| crystal | system | theory | remark | Bader charge of Rh (ground state) [e] | Bader charge of Rh (with the core hole, counting its charge) [e] |
|---|---|---|---|---|---|
| clean Rh(111) | surface Rh atom (bonded to 9 Rh, and to O of the adsorbate; 0.1 Å above the adsorbate-free surface's top heavy atom; one of 2 alike) beside intact adsorbed RuO4, coverage 1.01 per nm² | r2SCAN on r2SCAN+rVV10 geometries | partly dissociated, with a bond stretched by over 18%; at best metastable, as a reacted form is lower | 0.20 | 0.05 |